Computed values

When ordered GaSe₀.₇₅S₀.₂₅ (P3m1) (-2% biaxial strain in the (0001) plane) is calculated with SevenNet-0+D3(BJ) (machine-learned potential), the volume is 23.1 Å³/atom.
When N₃TiZr₂ (P3̄m1) is calculated with PET-MAD-S 1.6 (machine-learned potential), the volume is 11.3 Å³/atom.
We ran PET-OMAD-S+D3(BJ) (machine-learned potential) on Sb₃ScSe₄Te₂ (R3m) and found that its formation energy is -0.55 eV/atom.
We ran r2SCAN on a two-dimensional (2D) nanosheet of hafnium diselenide and found that its hole mass (harmonic mean over directions) is 0.198 m_e.
When Ge₂S₃Sn (P4/mmm) is calculated with LDA, the formation energy is -0.52 eV/atom.
We ran PBEsol on Ta3Si3C5 (Cm) (+3% biaxial strain in the (001) plane) and found that its longest distance from Si to its first shell of neighbours is 2.097 Å and its strain normal to the (001) plane is -1.595 %.
When CoNiSi₄ (P4/mmm) is calculated with SevenNet-0 (machine-learned potential), the lowest optical phonon at the zone centre (negative if imaginary) is 103.5 cm⁻¹.
When alpha-quartz germania (-1% biaxial strain in the (10-10) plane) is calculated with PBE, the energy relative to the unstrained cell is 0.986 meV/atom and the mean in-plane stress, positive in tension is -0.851 GPa.
We ran PBEsol on ordered AlP₀.₅Sb₀.₅ (P3m1) (-1.5% uniaxial strain along [11-20], other dimensions held) (remark: doubtful: the gap is so narrow that the bands may be inverted) and found that its electron effective mass is 0.17 m_e.
We ran PBEsol on Ba₂FeO₆Sn (P4/mmm) and found that its lattice constant a is 4.053 Å, its lattice constant c is 7.977 Å, its density is 6.910 g/cm³, its mean distance to the nearest neighbour is 2.126 Å and its shortest distance from Sn to another atom is 2.026 Å.
We ran HSE06@PBE on AlAsAuI (R3m) (+0.8% biaxial strain in the (0001) plane) and found that its calculated smallest direct gap is 1.651 eV.
We ran PBEsol on delta′-niobium mononitride (P6₃/mmc) (-3% biaxial strain in the (10-10) plane, other dimensions held) and found that its density of states within about 0.2 eV of the Fermi level is 0.193 states/eV per atom, its mean Fermi velocity is 5.350 10⁵ m/s, its energy relative to the unstrained cell is 53.19 meV/atom and its mean in-plane stress, positive in tension is -28.69 GPa.